Calculated properties

crystal & space group & case & functional & average surface energy of the two slab faces [J/m2] & directionally averaged mean tensile surface stress f [N/m] \\
\hline
plattnerite (lead dioxide) & - & (101) face, outermost layer Pb, subsurface O and, on the other side, outermost layer O, subsurface O & r2SCAN meta-GGA & 0.48 & -0.7 \\
Ba3RuO7 & P4/mbm & (101) surface, ending in O over BaRuO and, on the other side, ending in O over BaO & r2SCAN meta-GGA & 0.42 & 0.0 \\